Calculated properties

1. Ni₉Cr₂Mo (space group P4/mmm): r²SCAN local magnetic moment on Mo 0.27 Bohr magnetons, local magnetic moment on Cr 2.78 Bohr magnetons
2. Sc6Co5Ga (space group Immm): r²SCAN Bader volume averaged over Sc sites 11.0 Å3, Bader volume averaged over Co sites 21.1 Å3, Bader volume averaged over Ga sites 24.0 Å3